First-principles data

CeZrO2S2 (R3m) by PBE+D3(BJ) → bulk modulus B_0 51 GPa